DFT results

With HSE06, we obtain for beryllium replacing indium in bixbyite In2O3 [Ia-3] (charge +1, spin 1, on the In site with 6 O at a mean 2.19 Å, about C1 symmetry, nucleus: In with 6 O at 2.11 to 2.25 Å, 2.25 Å from the atom with the most spin) (remark: a lower, rearranged state exists; the isotropic part lacks core polarization) an A_iso(¹¹⁵In) of -31.1 MHz and an axial hyperfine parameter b for indium-115 (with A∥ = a + 2b) of -1.12 MHz.